Calculated properties

At the PBEsol level, Fe<sub>4</sub>Zr<sub>5</sub>Si<sub>3</sub> (C2, monoclinic) shows a density of states within about 0.4 eV of the Fermi energy of 0.795 states/eV per atom.
According to rMS-RPBEl, HfTiP (P-62m, hexagonal) (+1% [11-20] uniaxial strain) has a V/N of 16.1 A^3/atom.
At the HSE06 level, Au<sub>4</sub>Ga<sub>3</sub>P<sub>3</sub> (P3m1, trigonal) shows a density of states within about 0.2 eV of the Fermi energy of 0.255 states/eV per atom.
At the r2SCAN level, Cu<sub>3</sub>NbSe<sub>3</sub>Te (R3m, rhombohedral) shows an effective mass of electrons of 1.03 m_0.
At the rVV10 level, C<sub>3</sub>Cl<sub>3</sub>N<sub>3</sub> (C2/c, monoclinic) (under an applied pressure of 8 GPa) shows a calculated band gap E<sub>g</sub> of 3.02 eV.
At the r2SCAN level, Pb<sub>2</sub>CdSnS<sub>4</sub> (P4mm, tetragonal) (+0.5% equibiaxial strain in (001)) shows a unit cell dimension a of 4.154 Å, a c of 11.63 Å, a volumetric mass density of 6.401 g/cm^3, an average distance from each atom to its closest neighbor of 2.728 Å, a shortest S–X distance (X in the first shell) of 2.596 Å and a longest S bond length in the first coordination shell of 3.272 Å.
At the SCAN level, Mn<sub>2</sub>AlInN (P4/mmm, tetragonal) shows a calculated band gap E<sub>g</sub> of 0.00 eV.
At the PBEsol level, Zn<sub>3</sub>S<sub>2</sub>Se (P6<sub>3</sub>mc, hexagonal) (under an applied pressure of 6 GPa) (remark: without LO-TO splitting) shows a highest Γ-point phonon frequency of 368 cm-1.
According to r2SCAN, CaV<sub>2</sub>O<sub>6</sub> (calcium metavanadate) (C2/m, monoclinic) (-1.5% [010] uniaxial strain) has a strain energy of 1.616 meV/atom and a tension-positive uniaxial stress of -2.349 GPa.
According to r2SCAN+D3(BJ), TiWS3Se (P3m1) has a volumetric mass density of 5.886 g/cm^3, an average distance from each atom to its closest neighbor of 2.436 Å, a unit cell dimension a of 3.276 Å, a c of 24.70 Å and a mean bond length between the Ti site and its 6 nearest neighbours of 2.418 Å.
According to rVV10, C<sub>9</sub>H<sub>5</sub>N (P-1, triclinic) (under an applied pressure of 1 GPa) has a frequency of the lowest Γ-point optical mode (negative values denote imaginary frequencies) of 34.89 cm-1.
According to PBEsol, FeMnAl<sub>2</sub> (P4/mmm, tetragonal) (remark: without LO-TO splitting) has a highest Γ-point phonon frequency of 351 cm-1.